Computed values

NaCa4SiS4 (space group No. 50), neutral S vacancy defect (Vac(S)) by r²SCAN => change in net spin moment caused by a single vacancy 0.00 Bohr magnetons